{"compound": "AuLa4LiO8", "space_group": "No. 65", "system": "[001] axis strained uniaxially by +1.5%", "method": "GGA-PBE", "m_h* (harmonic average over directions) [mₑ]": 4.043}
{"compound": "SnZnO2", "space_group": "R3m", "method": "LDA", "remark": "doubtful: the gap is so narrow that the bands may be inverted", "m_h* (harmonic average over directions) [mₑ]": 0.682}
{"compound": "Cs2S3", "space_group": "No. 36", "method": "GGA-PBEsol", "m_h* (harmonic average over directions) [mₑ]": 3.041}
{"compound": "MnBaAsCl", "space_group": "No. 8", "method": "vdW-DF-C09", "m_h* (harmonic average over directions) [mₑ]": 1.137, "maximum atom-resolved spin moment [μB]": 4.119}
{"compound": "aphthitalite (NaK3S2O8)", "system": "under 7.5 GPa", "method": "GGA-PBEsol", "remark": "doubtful", "m_h* (harmonic average over directions) [mₑ]": 3.523}
{"compound": "InGa3N4", "space_group": "P3m1", "system": "-1% uniaxial strain along [0001]", "method": "GGA-PBEsol", "m_h* (harmonic average over directions) [mₑ]": 0.401, "elastic strain energy [meV/atom]": 1.358, "σ_uniaxial (tensile > 0) [GPa]": -3.085}
{"compound": "ZnPb2STe2", "space_group": "No. 156", "method": "GGA-PBE", "m_h* (harmonic average over directions) [mₑ]": 0.516}
{"compound": "TiO2", "space_group": "No. 154", "method": "LDA+U", "remark": "doubtful", "m_h* (harmonic average over directions) [mₑ]": 1.681, "observed": "TiO2 (anatase, I41/amd): hole mass = 0.8 m_e (298 K)"}
{"compound": "SnPbO2", "system": "isolated sheet, uniaxial strain of +0.5% in the sheet plane, transverse to the shortest primitive vector", "method": "LDA", "m_h* (harmonic average over directions) [mₑ]": 4.326, "elastic strain energy [meV/atom]": 0.038, "σ_2D (uniaxial, tensile positive) [N/m]": 0.063}
{"compound": "AlInZnO4", "space_group": "No. 74", "system": "[010] axis strained uniaxially by -1.5%", "method": "PBEsol+D3(BJ)", "remark": "doubtful", "m_h* (harmonic average over directions) [mₑ]": 1.847}
{"compound": "AlScSi2O7", "space_group": "No. 5", "system": "ε_biax = +1.5% in the (100) plane", "method": "GLLB-SC", "remark": "doubtful", "m_h* (harmonic average over directions) [mₑ]": 3.163}
{"compound": "ZnCd2F6", "space_group": "No. 71", "method": "rev-vdW-DF2", "remark": "doubtful", "m_h* (harmonic average over directions) [mₑ]": 3.211}